Mn12Ge5(12-32) surface [R32]
functional: r2SCAN
γ_surf: 1.3 J m⁻²

Er2Na2B2SeO10(101) surface [P2_1/c]
functional: r2SCAN
γ_surf: 1.0 J m⁻²

monoclinic TaBiBa2O6(110) surface
functional: r2SCAN
remark: perhaps lowered by a distortion
γ_surf: 0.7 J m⁻²

Pd7Fe5(001) surface [C2/m]
functional: r2SCAN
γ_surf: 1.5 J m⁻²

ordered Cd0.25Zn0.75S(100) surface [P-43m]
functional: r2SCAN
γ_surf: 0.7 J m⁻²

Lu2Sn2O7 [Fd-3m], (110) surface
functional: r2SCAN
γ_surf: 2.0 J m⁻²

Sc4CoPt [I422], (312) surface
functional: r2SCAN
γ_surf: 1.4 J m⁻²

GaZnAgTe3(011) surface [C222_1]
functional: r2SCAN+rVV10
γ_surf: 0.4 J m⁻²

ZnNiPr(11-20) surface [P-62m], spin-restricted
functional: r2SCAN
γ_surf: 1.2 J m⁻²

NbMo5 [Cmmm], (201) surface
functional: r2SCAN+rVV10
γ_surf: 3.6 J m⁻²

TaHfC(011) surface [Pnma]
functional: r2SCAN
γ_surf: 2.6 J m⁻²

BiIn(221) surface [Fm-3m]
functional: r2SCAN+rVV10
γ_surf: 0.5 J m⁻²

La3GdO [Pm-3m], (100) surface
functional: r2SCAN
γ_surf: 0.8 J m⁻²

Cr2CdTe4(211) surface [Fd-3m]
functional: r2SCAN
remark: may be polar
γ_surf: 0.6 J m⁻²

Cu2HgSiTe2Se2 [Fmm2], (113) surface
functional: r2SCAN+rVV10
γ_surf: 0.5 J m⁻²

TeSe3O [P1], (01-1) surface
functional: r2SCAN+rVV10
remark: may be polar
γ_surf: 0.3 J m⁻²

Y2Ti2Co15 [R-3m], (10-11) surface
functional: r2SCAN
γ_surf: 2.0 J m⁻²

BiBa6P3(001) surface [Pmn2_1]
functional: r2SCAN+rVV10
γ_surf: 0.6 J m⁻²

SnCdGd(21-31) surface [P-62m]
functional: r2SCAN
γ_surf: 0.8 J m⁻²

double perovskite CaSr2TeO6(100) surface
functional: r2SCAN
γ_surf: 1.3 J m⁻²

GaCdEr(11-21) surface [P-62m]
functional: r2SCAN
γ_surf: 1.2 J m⁻²

Ga4CdAs4Se(11-23) surface [R3m]
functional: r2SCAN
remark: may be polar
γ_surf: 0.8 J m⁻²

GaY2P(101) surface [Cmcm]
functional: r2SCAN
γ_surf: 1.0 J m⁻²

Cd3Na(213) surface [Fm-3m]
functional: r2SCAN+rVV10
γ_surf: 0.6 J m⁻²

CoFe4SiB2(103) surface [I4/mcm]
functional: r2SCAN
γ_surf: 2.4 J m⁻²

gamma-GaSe(11-20) surface [R3m]
functional: r2SCAN+rVV10
γ_surf: 0.8 J m⁻²

Al3Fe4Si(101) surface [I4/mmm]
functional: r2SCAN
γ_surf: 1.6 J m⁻²

WNb3(110) surface [Fm-3m]
functional: r2SCAN
γ_surf: 2.5 J m⁻²

LaYO2(O2) [P21/m], (100) surface
functional: r2SCAN
γ_surf: 0.6 J m⁻²

ScCuAs2O7(001) surface [C2]
functional: r2SCAN
remark: may be polar
γ_surf: 0.5 J m⁻²

Fe6VGe(100) surface [P4/mmm]
functional: r2SCAN
γ_surf: 2.2 J m⁻²

AgCoTb4(100) surface [F-43m], spin-restricted
functional: r2SCAN
γ_surf: 1.1 J m⁻²